Calculated properties

We ran rev-vdW-DF2 on N2H4 adsorbed on CO-precovered Mo(321) with 9.0 CO per nm² (1.11 nm² of surface per periodic cell) (remark: the layer rearranges into a lower form than its reference; the layer has a lower arrangement that the search missed; the search may have missed a lower arrangement of the layer) and found that its net Bader charge on the adsorbate is 0.23 e, its work function change on adsorption is -1.01 eV and its highest harmonic wavenumber of the adsorbate is 3363 cm-1.